Simulation summary

formula & space group & method & electrons per atom (filled shells, Nb 4d) & band centre from the Fermi level (filled shells, Nb 4d) [eV] & electrons per atom (filled shells, Ga 4s) & band centre from the Fermi level (filled shells, Ga 4s) [eV] & electrons per atom (filled shells, Ga 4p) & band centre from the Fermi level (filled shells, Ga 4p) [eV] \\
\hline
Nb2Ga3Ge & C2/m & r²SCAN & 4.4 & -2.30 & 1.0 & -6.35 & 2.0 & -3.49 \\